Computed values

Q: What does RPBE give for diffusive transport of tantalum along the Σ3[11̄0](112) symmetric tilt GB in molybdenum (bcc) (remark: the same calculation in r2SCAN missed its lab check)?
A: The segregation energy from its most stable site in bulk Mo (negative if bound) is 0.03 eV.